Calculated properties

gas-phase reaction TaMe5 + H2O → TaMe4(OH) + CH4 / r²SCAN-D4//PBE0-D3(BJ) (remark: not checked against measurements; the barrier from the reactants' complex may be much higher) / activation enthalpy at 298 K (one step, from separated reactants) -2.6 kJ/mol
gaseous IrBr(CO)2, name: bromodicarbonyliridium / binary-encounter-Bethe (BEB) theory on Hartree-Fock orbitals with an ωB97M-V threshold (remark: not checked against measurements; Hartree-Fock's electronic state may differ from DFT's) / total electron-impact ionization cross section at 70 eV 13.7 Å² / total electron-impact ionization cross section at 100 eV 13.6 Å² / total electron-impact ionization cross section at 200 eV 11.2 Å² / total electron-impact ionization cross section at 500 eV 6.76 Å² / total electron-impact ionization cross section at 1000 eV 4.15 Å²
Si2CN4 (Aea2), B on C's site / hybrid DFT (HSE06) (remark: the host's gap may be too narrow; not checked against measurements) / transition level above valence band (0/-1) 1.63 eV / transition level below conduction band (0/-1) 4.18 eV
amorphous In-Zn mixed oxide with a molar In-to-Zn ratio of 1:2, O atom (bonded to 2 In and 2 Zn; 3.04 Å from the defect) at interstitial H (charge -1; as H on metal; nearest metals Zn at 1.7 Å, Zn at 1.8 Å, In at 2.1 Å, Zn at 3.1 Å and Zn at 3.7 Å) / DFT (r2SCAN) (remark: such values missed their lab check; a learned potential made the glass; usually not the lowest form at this charge) / quadrupole coupling C_Q of ¹⁷O 3.42 MHz / field-gradient asymmetry η 0.67
dissociation of GaCl$_{2}$(OSiH$_{3}$) into GaCl(OSiH$_{3}$) and Cl in the gas phase / B2GP-PLYP-D3(BJ)//ωB97X-D3(BJ) (remark: not checked against measurements) / bond dissociation energy at 0 K 4.15 eV
amorphous In-Ga mixed oxide with a molar In-to-Ga ratio of 1:1, In atom (neighbours O at 2.03, 2.12, 2.13, 2.23 and 2.29 Å; nearest metal Ga at 3.09 Å; 2.73 Å from the defect) at interstitial H (charge +1; as a hydroxyl; nearest metals Ga at 2.4 Å, In at 2.7 Å, In at 2.8 Å, Ga at 3.1 Å and Ga at 3.3 Å) / HSE06 on r²SCAN geometries (remark: such values missed their lab check, which had only other elements; a learned potential made the glass) / quadrupole coupling C_Q of ¹¹⁵In -164 MHz / field-gradient asymmetry η 0.60
AlN:Gd (8.33 cat%), layered hexagonal structure with the layers fixed flat, epitaxially strained to the (0001) plane of the wurtzite phase at -2% biaxial strain, single Al$_{44}$Gd$_{4}$N$_{48}$ SQS / r²SCAN+rVV10 (remark: not checked against measurements) / energy relative to the wurtzite film 581.8 meV per formula unit
AlN, Sb$_{Al}$, uncharged / DFT (r2SCAN) / displacement of Sb from the lattice site 0.09 Å
a-SiO$_{2}$ with a surface OH coverage of 4.1 per nm², reaction O-H* + HfCpCl3 → O-Hf(C5H5)Cl2* + HCl (HfCpCl3 = trichloro(cyclopentadienyl)hafnium), lateral cell area: 1.45 nm² / r²SCAN+rVV10 (remark: one patch of a glass that a learned potential made; the slab has a lower form) / length of the new Hf-O bond in the product 1.92 Å
gas-phase reaction Mo(CO)5(SMe2) → Mo(CO)5 + Me2S / ωB97M(2)//PBE0-D3(BJ) (remark: this method missed its lab check) / bond dissociation enthalpy at 298 K 144.6 kJ/mol
clean (100) surface of TiN, surface Ti atom (bonded to 5 N, and to N of the adsorbate; 0.1 Å below the adsorbate-free surface's top heavy atom; one of 2 alike) beside the adsorbed product of the step Hf(NMe2)4 → Hf(NMe2)3* + NMe2*, adsorption density 0.86 nm⁻² / RPBE ΔSCF on r²SCAN+rVV10 geometries (remark: its lab check passed, but had no case like this; the program warned about the relaxation's electronic state; the product may have lower forms) / core-level Ti 2p3/2 binding-energy shift (relative to the substrate's own line) -0.07 eV
4H-SiC (P63mc), B on Si's site next to a vacancy of Si, in the lowest form on its migration path / DD-r²SCAN (remark: a rival form or path lies close; the supercell may bias an open shell's anisotropy; not checked against measurements) / lowest principal value of the elastic dipole (positive if it expands the crystal) (charge 0) -36.8 eV / middle principal value of the elastic dipole (positive if it expands the crystal) (charge 0) -15.1 eV / highest principal value of the elastic dipole (positive if it expands the crystal) (charge 0) -6.9 eV
an isolated pair of neutral He and W atoms, lowest electronic state found, relative to the separate atoms / scalar-relativistic PBE0 (remark: not checked against measurements; lacks spin-orbit coupling, which matters here) / interaction energy (0.6 Å apart) 142.5 eV / interaction energy (0.7 Å apart) 84.69 eV / interaction energy (0.8 Å apart) 52.39 eV / interaction energy (0.9 Å apart) 33.23 eV / interaction energy (1 Å apart) 21.15 eV / interaction energy (1.1 Å apart) 13.42 eV
GaAs, V$_{As}$, net magnetization 0 μB (q = +1), 1 μB (q = 0) / HISS (remark: one charge is never the lowest (negative U)) / mass-weighted displacement ΔQ between the charge states (+1/0) 5.04 amu^½ Å / largest displacement of an atom between the charge states (+1/0) 0.54 Å
TMG on clean Mo(110), molecular adsorption, coverage 0.89 nm⁻² / r²SCAN+rVV10 (remark: at best metastable, as a reacted form is lower in r2SCAN+rVV10) / net Bader charge on the adsorbate -0.53 e / work function change on adsorption -0.66 eV
amorphous 4:2:3 indium-gallium-zinc oxide, 96 O atoms, defect-free, melt-quenched sample 1 / DFT (r2SCAN) (remark: not checked against measurements; a learned potential made the glass) / mean initial-state O 1s binding-energy shift (of the 3 bonded to 3 In and 1 Ga, relative to the mean of all) 0.34 eV / mean initial-state O 1s binding-energy shift (of the 15 bonded to 3 In and 1 Zn, relative to the mean of all) 0.05 eV / mean initial-state O 1s binding-energy shift (of the 3 bonded to 4 In, relative to the mean of all) 0.10 eV / mean initial-state O 1s binding-energy shift (of the 6 bonded to 1 In and 2 Ga, relative to the mean of all) 0.07 eV / mean initial-state O 1s binding-energy shift (of the 5 bonded to 1 In, 2 Ga and 1 Zn, relative to the mean of all) 0.21 eV / mean initial-state O 1s binding-energy shift (of the 9 bonded to 1 In, 1 Ga and 1 Zn, relative to the mean of all) -0.24 eV
F loss from SiF₂I₂⁺ to give SiFI₂⁺ in the gas phase / ωB97M-V//ωB97X-D3(BJ) (remark: not checked against measurements) / dissociation energy at 0 K 4.17 eV
the gas-phase dissociation SnF2(NH2)2⁻ → SnF2(NH2) + NH2⁻ / ωB97M-V//ωB97X-D3(BJ) (remark: not checked against measurements) / dissociation energy at 0 K 3.58 eV
amorphous In-Ga-Zn oxide (In:Ga:Zn = 1:2:1), Ga atom (bonded to 6 O; 3.80 Å from the defect) at an O vacancy holding one H (charge +1; as H on metal; the missing O was bonded to 1 In, 2 Ga and 1 Zn; nearest metals Ga at 1.8 Å, In at 2.0 Å, Ga at 2.5 Å, Zn at 2.6 Å and Ga at 3.7 Å) / DFT (r2SCAN) (remark: not checked against measurements; a learned potential made the glass; without the cell's charged background, about 0.2 eV higher per unit of positive charge; with the core hole its sign may differ) / initial-state Ga 1s binding-energy shift (relative to its element's mean in the defect-free film) -0.44 eV / initial-state Ga 1s binding-energy shift (relative to the same atom without the defect) 0.06 eV
the reaction HF* → F* + H* on Ru(0001) precovered with 3.9 CO per nm², 1.02 nm² cell / optB88-vdW//rev-vdW-DF2 (remark: not checked against measurements) / reaction energy (each species adsorbed separately) -0.61 eV
Si(100)-(2×1), with one H on each dimer atom, surface Si atom (bonded to H and 2 Si, and to C of the adsorbate; 0.1 Å above the adsorbate-free surface's top heavy atom) beside reacted GaMe3 (split into C2H6Ga (on Si) and CH3 (on Si)), coverage 0.85 per nm² / r²SCAN ΔSCF on r²SCAN+rVV10 geometries (remark: its lab check passed, but had no case like this; other products may be lower) / core-level Si 2p3/2 binding energy (from the vacuum level of the adsorbate-free surface, calibrated to one measured line) 104.40 eV / core-level Si 2p3/2 binding-energy shift (relative to the substrate's own line) 0.55 eV / initial-state part of the Si 2p3/2 shift (relative to the substrate's own line) 0.08 eV / final-state (screening) part of the Si 2p3/2 shift (relative to the substrate's own line) 0.47 eV
amorphous InGaZnO4 of low density (4.75 g/cm³), O atom (bonded to 3 Ga; 2.79 Å from the defect) at an O vacancy (charge +2; the missing O was bonded to 2 Ga and 1 Zn; nearest metals Ga at 2.5 Å, Ga at 2.9 Å, Zn at 3.0 Å, Ga at 3.6 Å and In at 3.8 Å) / DFT (r2SCAN) (remark: not checked against measurements; a learned potential made the glass; without the cell's charged background, about 0.2 eV higher per unit of positive charge; with the core hole its sign may differ) / initial-state O 1s binding-energy shift (relative to its element's mean in the defect-free film) 0.20 eV / initial-state O 1s binding-energy shift (relative to the same atom without the defect) 0.76 eV
the gas-phase reaction SnMe4 + H2O → SnMe3(OH) + CH4 / transition-state theory on ωB97M(2)//PBE0-D3(BJ) (remark: not checked against measurements; the barrier from the reactants' complex may be much higher) / log10 of the rate per molecule in s⁻¹ under 100 Pa of the co-reactant (200 °C) -12.9 / log10 of the rate per molecule in s⁻¹ under 100 Pa of the co-reactant (300 °C) -10.0 / log10 of the rate per molecule in s⁻¹ under 100 Pa of the co-reactant (400 °C) -7.9
SiF2I2 adsorbed on Si-terminated NiSi2(111) / detailed balance with unit sticking on r²SCAN+rVV10//rev-vdW-DF2 (remark: the same calculation in rev-vdW-DF2 missed its lab check on binding energies) / log10 of the desorption rate constant in s⁻¹ (200 °C) 12.3 / log10 of the desorption rate constant in s⁻¹ (300 °C) 13.0 / log10 of the desorption rate constant in s⁻¹ (400 °C) 13.5
monoclinic HfO2 (P21/c), C on O's site next to Si on Hf's site, charge +1, spin 1/2, on the O site with 4 Hf at a mean 2.20 Å, about C1 symmetry, nucleus: Hf with 7 O at 2.01 to 2.37 Å, 3.37 Å from the atom with the most spin / hybrid DFT (HSE06) (remark: this charge is never the stable one; the isotropic part lacks core polarization) / principal ¹⁷⁷Hf hyperfine value (smallest in size) 8.62 MHz / principal ¹⁷⁷Hf hyperfine value (middle in size) 8.68 MHz / principal ¹⁷⁷Hf hyperfine value (largest in size) 13.2 MHz
Cu$_{2}$O(100) with 5.6×10¹⁴ cm⁻² bridging OH (copper native oxide model), reaction O-H* + HfCp2Me2 → O-Hf(C5H5)2Me* + CH4 (HfCp2Me2 = bis(cyclopentadienyl)dimethylhafnium), A = 1.43 nm², P = 10 Pa / transition-state theory on r²SCAN+rVV10 (remark: not checked against measurements) / Arrhenius activation energy of desorption of the gaseous product (250 °C) 0.11 eV / log10 of the prefactor of desorption of the gaseous product in s⁻¹ (250 °C) 13.5 / log10 of the rate constant of desorption of the gaseous product in s⁻¹ (250 °C) 12.5
Re (P63/mmc), Sn on Re's site at the I2 stacking fault on (0001) / DFT (r2SCAN) / Bader charge of Sn (on the site nearest the fault plane) 0.38 e / distance from Sn to its nearest atom (on the site nearest the fault plane) 2.849 Å / Bader charge of Sn (far from the fault) 0.31 e / distance from Sn to its nearest atom (far from the fault) 2.813 Å / relaxation volume (far from the fault) 4.6 Å³
β-Si$_{3}$N$_{4}$(0001) surface with 6.0 NH$_{2}$/nm² and 6.0 NH/nm², reaction N-Hf(NMe2)3* + NH3 + NH3 → N-Hf(NH2)(NMe2)2* + HNMe2 + NH3 (co-reactant's ligand exchange; following N-H* + Hf(NMe2)4 → N-Hf(NMe2)3* + HNMe2; the grafted Hf is bonded to one NH and one NH2 of the surface), 1.50 nm² slab cell / transition-state theory on ωB97M-V//r²SCAN+rVV10 (remark: r2SCAN+rVV10 missed its lab check on barriers; the products lie above the transition state) / log10 of the rate constant of crossing the barrier in s⁻¹ (from the adsorbed state, 100 °C) -3.1 / log10 of the rate constant of crossing the barrier in s⁻¹ (from the adsorbed state, 200 °C) 0.0 / log10 of the rate constant of crossing the barrier in s⁻¹ (from the adsorbed state, 300 °C) 2.0 / log10 of the rate constant of crossing the barrier in s⁻¹ (from the adsorbed state, 400 °C) 3.4
gas-phase reaction CoCp2 + Si(OH)4 → Co(OSi(OH)3)Cp + CpH, second reactant: a molecular model of a silanol, in a model with no Si-H; surface modeled: silica / PBE0-D3(BJ)//ωB97X-D3(BJ) (remark: not checked against measurements; the saddle lies below the separated products) / activation enthalpy at 298 K (from separated reactants, quartet path) 40.9 kJ/mol
tungsten at a Σ5 coincidence-site-lattice symmetric tilt boundary in fcc Ir, (310) plane and [001] tilt axis, on Ir sites, solute coverage 1.07 atoms/nm² / DFT (r2SCAN) / shortest W-Ir distance 2.62 Å / Bader charge of the W solute 1.40 e / expansion normal to the boundary, relative to the clean one 0.00 Å
dissociative electron ionisation of isolated Zr(SiCl$_{3}$)Cl$_{3}$ (products: ZrCl$_{3}$, SiCl$_{3}$⁺, 2 e⁻) / B2GP-PLYP-D3(BJ)//ωB97X-D3(BJ) (remark: not checked against measurements) / thermochemical threshold energy at 0 K 10.41 eV
ZrRhSn (P$\bar{6}$2c), r2SCAN-optimized geometry / hybrid DFT (HSE06) / product ρλ of resistivity and mean free path (constant mean free path, along a) 102 ×10⁻¹⁶ Ω m² / product ρλ of resistivity and mean free path (constant mean free path, along c) 15.7 ×10⁻¹⁶ Ω m² / product ρλ of resistivity and mean free path (constant mean free path, from the conductivity's mean over directions) 36.0 ×10⁻¹⁶ Ω m²